Experimentally, CsNiCl3 (P63/mmc) has a = 7.18, c = 5.93 Å (smaller two-molecule cell, electron diffraction). At the r2SCAN level, CsNiCl3 (P63/mmc) shows a lattice constant a of 7.228 Å, a lattice constant c of 5.941 Å, a density of 3.681 g/cm³, a mean distance to the nearest neighbour of 2.652 Å and a mean distance from Cs to its 12 nearest neighbours of 3.680 Å.